DFT results

r2SCAN run on B1 Fe2 Rh6 (space group #225), C-for-B substitution, substitution level 1/4 finished: electronic density of states near the Fermi level (within about 0.4 eV) = 0.668 states/eV per atom, spin polarization near the Fermi level = 17.04 %, highest spin moment of any atom = 3.580 μB
SCAN+rVV10 run on Pt7Cu (space group Fm-3m), Zn substituting for Cu, 1 in 4 finished: electronic density of states near the Fermi level (within about 0.4 eV) = 1.006 states/eV per atom
M06-SX run on Zn3 Zr1 (space group #194) finished: electronic density of states near the Fermi level (within about 0.4 eV) = 0.276 states/eV per atom
HSE06 run on Bi2 C1 Sc4 (space group #139) finished: electronic density of states near the Fermi level (within about 0.4 eV) = 0.616 states/eV per atom